DFT results

DFT (LDA) gives W2MoNi in P4/mmm a volume of 14 Å³/atom.